Calculated properties

crystal; symmetry; system; method; remark; electron effective mass [electron masses]
Si2C3; C2/m, #12; under uniaxial strain of +1% in the [100] direction; DFT-PBEsol; -; 0.57
1T-platinum(IV) sulfide; -; (10-10) in-plane biaxial strain of +2%; rVV10; -; 0.28
LaLiCdAs2; P3m1, #156; (0001) in-plane biaxial strain of +0.75%; DFT-HSE06; -; 0.50
cubic NaTaO3; Pm-3m; -; PBEsol+SOC; -; 0.38
C2H6O6; P2_1/c, #14; -; HSE06+D3(BJ); -; 3.43
Li2CaPbCl6; R3, #146; under uniaxial strain of -1.5% in the [0001] direction; r2SCAN-L; -; 1.19
C18H12N4; P-1, #2; pressure: 2 GPa; HISS; -; 0.93
CuPN2; I-42d; -0.8% biaxial strain in the (100) plane; DFT-HSE06; -; 0.38
C25H23NO; C2, #5; -; rVV10; doubtful; 1.91
Cd2Be3S5; I-4m2, #119; -; DFT-PBEsol; -; 0.25
ZrTiO4; P-421m; +2% uniaxial strain along [001]; r2SCAN+rVV10; doubtful; 5.96
H8N2ClF; F-43m, #216; pressure: 2.5 GPa; DFT-r2SCAN; -; 0.44